First-principles data

Li3In3SiTe4Se4 (Pc), (101) surface
functional: r²SCAN+rVV10
surface energy: 0.41 J/m2

AlV2O6F·2H2O (C2/m), (40-1) surface
functional: r²SCAN+rVV10
surface energy: 0.62 J/m2